Simulation summary

When a C atom (in C7H20HfN3; bonded to 2 H, N and C; one of 2 alike) of the adsorbed product of the step O-Hf(NEtMe)3* + MeNH2 → O-Hf(NHMe)(NEtMe)2* + HNEtMe (earlier: Hf(NEtMe)4 binds at O-H and loses NEtMe as HNEtMe) on α-cristobalite SiO2(101) with 4.9 single silanols per nm² (coverage 0.61 per nm²) is calculated with r2SCAN+rVV10 (remark: the product may have lower forms), the d(C–H) is 1.10 Å, the d(C–N) is 1.46 Å, the length of the C–C bond is 1.52 Å and the height z (z = 0 at the top heavy atom of the adsorbate-free surface) is 2.1 Å.